| Crystal | Space group | Case | Method | Remark | γ_surf [J m-2] |
|---|---|---|---|---|---|
| TiRhCu | I4mm | (110) surface, 4.4 Å film | vdW-DF3-opt2 | doubtful: it includes the strain energy of another functional's geometry | 2.01 |
| ScMnRuSi2(100) | I-4m2 | 3.9 Å film | r²SCAN | - | 1.95 |
| Sr5S4Se(100) | C2/m | 18.4 Å film | LDA | doubtful: it includes the strain energy of another functional's geometry | 1.29 |
| RuGeSi | P4/nmm | (001) surface, 5.4 Å film | r²SCAN+SOC | - | 1.20 |